Simulation summary

r2SCAN with a full core hole gives an O atom (neighbours Zn at 1.90 Å (which has 4 O), Zn at 1.92 Å (4 O), Zn at 2.14 Å (4 O), In at 2.15 Å (5 O)) in amorphous In-Ga-Zn oxide (In:Ga:Zn = 1:3:6) (defect-free, quenched sample 4, 1 eV broadening, energy scale calibrated to ZnO's measured peak) (remark: such values missed their lab check; a learned potential made the glass) an O K-edge onset energy (σ = 0.25 Mb) of 532.25 eV, an absorption-weighted mean photon energy ⟨E⟩ at the O K edge from 528 to 548 eV of 538.46 eV, an E_peak (O K-edge XAS, peak 1 of 3) of 533.8 eV, an energy position of oxygen K-edge XANES peak 2 of 3 of 536.7 eV and an O K-edge absorption peak energy (3rd of 3 peaks) of 545.8 eV.
LAK with a full core hole on r2SCAN geometries predicts that an O atom (neighbours Zn at 1.90 Å (which has 4 O), Ga at 1.97 Å (5 O), In at 2.05 Å (6 O)) in amorphous InGaZnO_x (In/Ga/Zn molar ratio 2/1/1) (sample 3, generated by quenching, no defect introduced, smeared by 1 eV, energy axis anchored to the peak position measured for ZnO) (remark: such values missed their lab check; a learned potential made the glass) has an O K-edge onset energy (σ = 0.25 Mb) of 531.45 eV, an absorption-weighted mean photon energy ⟨E⟩ at the O K edge from 528 to 548 eV of 538.61 eV, an E_peak (O K-edge XAS, peak 1 of 4) of 533.7 eV, an energy position of oxygen K-edge XANES peak 2 of 4 of 537.8 eV, an O K-edge absorption peak energy (3rd of 4 peaks) of 539.6 eV and a X-ray absorption peak energy E_p (O K edge, 4th of 4 peaks) of 541.4 eV.
r2SCAN with half a core hole gives an O atom (neighbours Ga at 1.87 Å (which has 4 O), Zn at 1.96 Å (4 O), Zn at 2.04 Å (4 O), In at 2.17 Å (5 O)) in amorphous InGaZnO_x (In/Ga/Zn molar ratio 3/1/2) (sample 1, generated by quenching, no defect introduced, smeared by 1 eV, energy axis anchored to the peak position measured for ZnO) (remark: such values missed their lab check; a learned potential made the glass) an O K-edge onset energy (σ = 0.25 Mb) of 532.28 eV, an absorption-weighted mean photon energy ⟨E⟩ at the O K edge from 528 to 548 eV of 539.00 eV and an O K-edge XAS peak position (only peak) of 537.4 eV.
r2SCAN with a full core hole predicts that an O atom (neighbours Ga at 1.87 Å (which has 5 O), Ga at 1.89 Å (5 O), Ga at 1.89 Å (4 O); 2.71 Å from the defect) at an O vacancy (charge +2; the missing O was bonded to 3 Ga; nearest metals Ga at 1.9 Å, Ga at 2.1 Å, Ga at 2.3 Å, Ga at 3.0 Å and Ga at 3.1 Å) in Ga₂O₃ with an amorphous structure (broadened by 1 eV, energy scale aligned to the experimental peak of ZnO) (remark: such values missed their lab check; a learned potential made the glass; includes a lasting rearrangement of the glass) has an O K-edge onset energy (σ = 0.25 Mb) of 532.93 eV, an absorption-weighted mean photon energy ⟨E⟩ at the O K edge from 528 to 548 eV of 539.14 eV, an E_peak (O K-edge XAS, peak 1 of 3) of 534.9 eV, an energy position of oxygen K-edge XANES peak 2 of 3 of 537.5 eV and an O K-edge absorption peak energy (3rd of 3 peaks) of 540.9 eV.
LAK with a full core hole on r2SCAN geometries predicts that an O atom (neighbours Ga at 1.85 Å (which has 5 O), Ga at 1.86 Å (4 O), Zn at 1.90 Å (4 O)) in amorphous InGaZnO_x (In/Ga/Zn molar ratio 1/2/1) (sample 4, generated by quenching, no defect introduced, smeared by 1 eV, energy axis anchored to the peak position measured for ZnO) (remark: such values missed their lab check; a learned potential made the glass) has an O K-edge onset energy (σ = 0.25 Mb) of 532.65 eV, an absorption-weighted mean photon energy ⟨E⟩ at the O K edge from 528 to 548 eV of 539.06 eV, an E_peak (O K-edge XAS, peak 1 of 3) of 535.3 eV, an energy position of oxygen K-edge XANES peak 2 of 3 of 537.9 eV and an O K-edge absorption peak energy (3rd of 3 peaks) of 540.5 eV.
LAK with a full core hole on r2SCAN geometries gives an O atom (of a hydroxyl; neighbours In at 2.22 Å (which has 6 O), In at 2.28 Å (5 O), In at 2.30 Å (5 O); H at 1.007 Å; 1.01 Å from the defect) at interstitial H (charge +1; as a hydroxyl; nearest metals In at 2.7 Å, Ga at 2.7 Å, In at 2.7 Å, In at 2.8 Å and In at 2.9 Å) in amorphous InGaZnO_x (In/Ga/Zn molar ratio 4/1/1) (broadened by 1 eV, energy scale aligned to the experimental peak of ZnO) (remark: such values missed their lab check; a learned potential made the glass) an O K-edge onset energy (σ = 0.25 Mb) of 533.29 eV, an absorption-weighted mean photon energy ⟨E⟩ at the O K edge from 528 to 548 eV of 539.40 eV, an E_peak (O K-edge XAS, peak 1 of 2) of 534.6 eV and an energy position of oxygen K-edge XANES peak 2 of 2 of 539.0 eV.
r2SCAN with half a core hole gives a hydroxyl's O at interstitial H (charge +1) in amorphous ternary oxide containing indium and zinc in a mole ratio of 1 to 1 (remark: such values missed their lab check; a learned potential made the glass; some sites aren't minima in HSE06; most sites include a lasting rearrangement of the glass) a 15-site average of the O K-shell photoabsorption threshold E_th (0.25 Mb crossing, 1 eV smearing, calibrated to the experimental ZnO peak position) of 533.21 eV, a lowest site-resolved O K-edge NEXAFS onset (15 sites, threshold of 0.25 Mb, spectra broadened by 1 eV and calibrated to the experimental peak of ZnO) of 532.12 eV, a max E_onset of the O K edge (15 sites, σ_abs = 0.25 Mb, broadening 1 eV, aligned to exp. ZnO peak) of 533.95 eV, an O K-edge NEXAFS onset scatter (1σ, N = 15 sites) of 0.56 eV, a ⟨E_onset⟩ of O K-edge XAS over the 5 sites bound to 2 In and 1 Zn (σ = 0.25 Mb, 1 eV smearing, energy scale set by the measured ZnO peak) of 532.99 eV and a photon energy at which the O K-edge absorption cross-section rises to 0.25 Mb (mean of the 4 sites where the absorber is bonded to 3 In, 1 eV broadening, calibrated on the experimental ZnO peak) of 532.91 eV.
r2SCAN with half a core hole gives an O atom (neighbours Ga at 1.86 Å (which has 5 O), Zn at 1.93 Å (4 O), Zn at 1.98 Å (5 O)) in InGaZnO₄ with an amorphous structure (sample 6, generated by quenching, no defect introduced, smeared by 1 eV, energy axis anchored to the peak position measured for ZnO) (remark: such values missed their lab check; a learned potential made the glass) an O K-edge onset energy (σ = 0.25 Mb) of 531.80 eV, an absorption-weighted mean photon energy ⟨E⟩ at the O K edge from 528 to 548 eV of 538.84 eV, an E_peak (O K-edge XAS, peak 1 of 3) of 534.4 eV, an energy position of oxygen K-edge XANES peak 2 of 3 of 540.1 eV and an O K-edge absorption peak energy (3rd of 3 peaks) of 545.4 eV.
r2SCAN with a full core hole predicts that an O atom (neighbours In at 2.12 Å (which has 6 O), In at 2.17 Å (5 O), In at 2.26 Å (6 O), In at 2.27 Å (5 O); 2.76 Å from the defect) at an O vacancy (charge +2; the missing O was bonded to 2 In and 1 Ga; nearest metals In at 2.4 Å, In at 2.5 Å, Ga at 3.0 Å, In at 3.2 Å and Ga at 3.4 Å) in amorphous ternary oxide containing indium and gallium in a mole ratio of 3 to 1 (broadened by 1 eV, energy scale aligned to the experimental peak of ZnO) (remark: such values missed their lab check; a learned potential made the glass) has an O K-edge onset energy (σ = 0.25 Mb) of 531.41 eV, an absorption-weighted mean photon energy ⟨E⟩ at the O K edge from 528 to 548 eV of 538.24 eV, an E_peak (O K-edge XAS, peak 1 of 2) of 533.0 eV and an energy position of oxygen K-edge XANES peak 2 of 2 of 539.5 eV.
r2SCAN with half a core hole gives an O atom (neighbours Zn at 1.96 Å (which has 4 O), In at 2.08 Å (5 O), In at 2.09 Å (6 O); 3.01 Å from the defect) at an O vacancy (charge 0; the missing O was bonded to 1 In and 2 Ga; nearest metals Ga at 1.6 Å, Ga at 1.6 Å, In at 2.7 Å, Ga at 3.2 Å and Zn at 3.3 Å) in amorphous InGaZnO_x (In/Ga/Zn molar ratio 2/1/2) (broadened by 1 eV, energy scale aligned to the experimental peak of ZnO) (remark: such values missed their lab check; a learned potential made the glass) an O K-edge onset energy (σ = 0.25 Mb) of 530.95 eV, an absorption-weighted mean photon energy ⟨E⟩ at the O K edge from 528 to 548 eV of 538.45 eV, an E_peak (O K-edge XAS, peak 1 of 2) of 533.9 eV and an energy position of oxygen K-edge XANES peak 2 of 2 of 537.9 eV.
LAK with a full core hole on r2SCAN geometries gives an O atom (neighbours Ga at 1.82 Å (which has 4 O), Ga at 1.86 Å (5 O), In at 2.25 Å (6 O)) in amorphous InGaZnO_x (In/Ga/Zn molar ratio 1/3/2) (sample 1, generated by quenching, no defect introduced, smeared by 1 eV, energy axis anchored to the peak position measured for ZnO) (remark: such values missed their lab check; a learned potential made the glass) an O K-edge onset energy (σ = 0.25 Mb) of 532.39 eV, an absorption-weighted mean photon energy ⟨E⟩ at the O K edge from 528 to 548 eV of 538.46 eV, an E_peak (O K-edge XAS, peak 1 of 5) of 534.2 eV, an energy position of oxygen K-edge XANES peak 2 of 5 of 535.7 eV, an O K-edge absorption peak energy (3rd of 5 peaks) of 538.0 eV and a X-ray absorption peak energy E_p (O K edge, 4th of 5 peaks) of 540.7 eV.
r2SCAN with half a core hole predicts that an O atom (neighbours In at 2.04 Å (which has 5 O), In at 2.04 Å (5 O), In at 2.13 Å (6 O); 2.35 Å from the defect) at an O vacancy (charge +2; the missing O was bonded to 3 In and 1 Zn; nearest metals In at 2.3 Å, In at 2.7 Å, Zn at 2.7 Å, In at 2.8 Å and In at 3.4 Å) in amorphous InGaZnO_x (In/Ga/Zn molar ratio 5/1/3) (broadened by 1 eV, energy scale aligned to the experimental peak of ZnO) (remark: such values missed their lab check; a learned potential made the glass; includes a lasting rearrangement of the glass) has an O K-edge onset energy (σ = 0.25 Mb) of 531.01 eV, an absorption-weighted mean photon energy ⟨E⟩ at the O K edge from 528 to 548 eV of 538.69 eV, an E_peak (O K-edge XAS, peak 1 of 3) of 533.5 eV, an energy position of oxygen K-edge XANES peak 2 of 3 of 538.7 eV and an O K-edge absorption peak energy (3rd of 3 peaks) of 545.2 eV.
r2SCAN with half a core hole predicts that an O atom (neighbours Zn at 1.99 Å (which has 4 O), Zn at 2.05 Å (4 O), In at 2.12 Å (5 O), In at 2.20 Å (6 O)) in amorphous InGaZnO_x (In/Ga/Zn molar ratio 5/1/6) (sample 1, generated by quenching, no defect introduced, smeared by 1 eV, energy axis anchored to the peak position measured for ZnO) (remark: such values missed their lab check; a learned potential made the glass) has an O K-edge onset energy (σ = 0.25 Mb) of 531.76 eV, an absorption-weighted mean photon energy ⟨E⟩ at the O K edge from 528 to 548 eV of 538.60 eV, an E_peak (O K-edge XAS, peak 1 of 3) of 534.4 eV, an energy position of oxygen K-edge XANES peak 2 of 3 of 538.4 eV and an O K-edge absorption peak energy (3rd of 3 peaks) of 541.1 eV.
r2SCAN with half a core hole gives the mean spectrum of 8 random O atoms in amorphous In2O3 (defect-free, quenched sample 4, 1 eV broadening, energy scale calibrated to ZnO's measured peak) (remark: such values missed their lab check; a learned potential made the glass) an O K-edge onset energy (σ = 0.25 Mb) of 531.48 eV, an absorption-weighted mean photon energy ⟨E⟩ at the O K edge from 528 to 548 eV of 538.38 eV, an E_peak (O K-edge XAS, peak 1 of 2) of 533.7 eV and an energy position of oxygen K-edge XANES peak 2 of 2 of 538.1 eV.
r2SCAN with half a core hole gives an O atom (neighbours In at 2.12 Å (which has 6 O), In at 2.14 Å (5 O), In at 2.20 Å (6 O), Zn at 2.26 Å (5 O)) in amorphous InGaZnO_x (In/Ga/Zn molar ratio 4/2/3) (sample 4, generated by quenching, no defect introduced, smeared by 1 eV, energy axis anchored to the peak position measured for ZnO) (remark: such values missed their lab check; a learned potential made the glass) an O K-edge onset energy (σ = 0.25 Mb) of 531.34 eV, an absorption-weighted mean photon energy ⟨E⟩ at the O K edge from 528 to 548 eV of 538.34 eV, an E_peak (O K-edge XAS, peak 1 of 2) of 534.1 eV and an energy position of oxygen K-edge XANES peak 2 of 2 of 538.7 eV.
r2SCAN with a full core hole gives an O atom (of a hydroxyl; neighbours Zn at 2.05 Å (which has 4 O), Zn at 2.06 Å (4 O), Zn at 2.08 Å (5 O); H at 0.985 Å; 0.98 Å from the defect) at interstitial H (charge +1; as a hydroxyl; nearest metals Zn at 2.5 Å, Zn at 2.5 Å, Zn at 2.6 Å, Zn at 2.6 Å and Zn at 2.6 Å) in amorphous ternary oxide containing indium and zinc in a mole ratio of 1 to 3 (broadened by 1 eV, energy scale aligned to the experimental peak of ZnO) (remark: such values missed their lab check; a learned potential made the glass; includes a lasting rearrangement of the glass) an O K-edge onset energy (σ = 0.25 Mb) of 533.83 eV, an absorption-weighted mean photon energy ⟨E⟩ at the O K edge from 528 to 548 eV of 539.56 eV, an E_peak (O K-edge XAS, peak 1 of 2) of 538.2 eV and an energy position of oxygen K-edge XANES peak 2 of 2 of 544.2 eV.
r2SCAN with a full core hole gives an O atom (of a hydroxyl; neighbours Zn at 2.13 Å (which has 4 O), In at 2.17 Å (5 O), In at 2.39 Å (5 O); H at 1.018 Å; 1.02 Å from the defect) at interstitial H (charge +1; as a hydroxyl; nearest metals In at 2.5 Å, Zn at 2.5 Å, In at 2.7 Å, In at 2.7 Å and Zn at 2.7 Å) in amorphous In-Ga-Zn oxide (In:Ga:Zn = 1:1:2) (1 eV broadening, energy scale calibrated to ZnO's measured peak) (remark: such values missed their lab check; a learned potential made the glass) an O K-edge onset energy (σ = 0.25 Mb) of 533.12 eV, an absorption-weighted mean photon energy ⟨E⟩ at the O K edge from 528 to 548 eV of 539.11 eV, an E_peak (O K-edge XAS, peak 1 of 3) of 534.5 eV, an energy position of oxygen K-edge XANES peak 2 of 3 of 539.5 eV and an O K-edge absorption peak energy (3rd of 3 peaks) of 546.0 eV.
r2SCAN with half a core hole gives an O atom (of a hydroxyl; neighbours In at 2.14 Å (which has 6 O), In at 2.34 Å (6 O), In at 2.43 Å (5 O); H at 0.969 Å; 0.97 Å from the defect) at interstitial H (charge +1; as a hydroxyl; nearest metals In at 2.5 Å, In at 2.8 Å, In at 2.9 Å, In at 3.1 Å and In at 3.1 Å) in amorphous InGaZnO_x (In/Ga/Zn molar ratio 3/1/1) (broadened by 1 eV, energy scale aligned to the experimental peak of ZnO) (remark: such values missed their lab check; a learned potential made the glass) an O K-edge onset energy (σ = 0.25 Mb) of 533.10 eV, an absorption-weighted mean photon energy ⟨E⟩ at the O K edge from 528 to 548 eV of 539.85 eV, an E_peak (O K-edge XAS, peak 1 of 4) of 534.6 eV, an energy position of oxygen K-edge XANES peak 2 of 4 of 536.3 eV, an O K-edge absorption peak energy (3rd of 4 peaks) of 540.7 eV and a X-ray absorption peak energy E_p (O K edge, 4th of 4 peaks) of 547.2 eV.
r2SCAN with half a core hole predicts that an O atom (neighbours Ga at 1.86 Å (which has 4 O), Zn at 1.93 Å (4 O), In at 2.28 Å (5 O), In at 2.63 Å (4 O); 2.73 Å from the defect) at an O vacancy (charge 0; the missing O was bonded to 2 In and 2 Zn; nearest metals In at 1.8 Å, In at 2.2 Å, Zn at 2.4 Å, Zn at 3.0 Å and Zn at 3.4 Å) in amorphous InGaZnO_x (In/Ga/Zn molar ratio 1/1/4) (broadened by 1 eV, energy scale aligned to the experimental peak of ZnO) (remark: such values missed their lab check; a learned potential made the glass; it may ionize in a larger cell) has an O K-edge onset energy (σ = 0.25 Mb) of 531.30 eV, an absorption-weighted mean photon energy ⟨E⟩ at the O K edge from 528 to 548 eV of 538.01 eV, an E_peak (O K-edge XAS, peak 1 of 2) of 536.6 eV and an energy position of oxygen K-edge XANES peak 2 of 2 of 543.5 eV.
r2SCAN with a full core hole predicts that an O atom (of a hydroxyl; neighbours In at 2.10 Å (which has 6 O), In at 2.20 Å (6 O), In at 2.27 Å (6 O); H at 1.037 Å; 1.04 Å from the defect) at interstitial H (charge +1; as a hydroxyl; nearest metals In at 2.5 Å, In at 2.6 Å, In at 2.8 Å, In at 2.9 Å and In at 2.9 Å) in amorphous In-Ga-Zn oxide (In:Ga:Zn = 10:1:1) (1 eV broadening, energy scale calibrated to ZnO's measured peak) (remark: such values missed their lab check; a learned potential made the glass; the structure isn't a minimum in HSE06; includes a lasting rearrangement of the glass) has an O K-edge onset energy (σ = 0.25 Mb) of 532.98 eV, an absorption-weighted mean photon energy ⟨E⟩ at the O K edge from 528 to 548 eV of 539.77 eV, an E_peak (O K-edge XAS, peak 1 of 2) of 534.1 eV and an energy position of oxygen K-edge XANES peak 2 of 2 of 540.5 eV.